Computed values

- ClMoO4Sm (C2/m), at 300 K: DFT-r2SCAN phonon frequency below which 50% of the heat is carried 42 cm⁻¹, phonon frequency below which 90% of the heat is carried 174 cm⁻¹
- Cr2O5V (I41/amd), at 600 K: r2SCAN+U phonon frequency below which 50% of the heat is carried 105 cm⁻¹, phonon frequency below which 90% of the heat is carried 297 cm⁻¹
- Bi2Hf3Pd4Sb2 (I-42m), at 600 K: DFT-r2SCAN phonon frequency below which 50% of the heat is carried 34 cm⁻¹, phonon frequency below which 90% of the heat is carried 83 cm⁻¹
- ω-zirconium, at 300 K: DFT-r2SCAN phonon frequency below which 50% of the heat is carried 114 cm⁻¹, phonon frequency below which 90% of the heat is carried 155 cm⁻¹